Computed values

With GFN1-xTB (tight binding), we obtain for an atomically thin sheet of WS₂ (uniaxial strain of +0.75% in the sheet plane, transverse to the shortest primitive vector) an energy relative to the unstrained cell of 0.808 meV/atom and a uniaxial stress, positive in tension of 1.041 N/m.
Calculations on cubic RhPtCuAl (F-43m) with DFT-PBE yield a volume of 14.3 Å³ per atom.
Calculations on orthorhombic SiGe (Imm2) with Tersoff (force field) yield a bulk modulus of 86 GPa.
With PET-OMat-S (machine-learned potential), we obtain for cubic MoCoSi (F-43m) a longitudinal speed of sound in a polycrystal of 6.102 km/s, a transverse speed of sound in a polycrystal of 3.050 km/s and an elastic Debye temperature of 420.5 K.
Calculations on monoclinic CuInI₃Br (Cm) with PBE+D3(BJ) (remark: doubtful: the gap is so narrow that the bands may be inverted) yield a hole mass (harmonic mean over directions) of 0.938 m_e.
With DFT-PBEsol, we obtain for InTe (P63/mmc) a density of 5.565 g/cm³, a mean distance to the nearest neighbour of 3.030 Å, a lattice constant a of 5.251 Å, a lattice constant c of 6.060 Å and a shortest distance from In to another atom of 3.030 Å. In the lab, InTe (I4/mcm) shows a density of 6.29 g/cm³ (298 K).
Calculations on phenacite-type Ge₃N₄ (+2.4% biaxial strain parallel to (0001)) with DFT-PBEsol yield a strain normal to the (0001) plane of -1.033 %.
With MACE-MPA-0 (machine-learned potential), we obtain for trigonal AlSc₂N₃ (P-3m1) an elastic constant C44 of 133.9 GPa.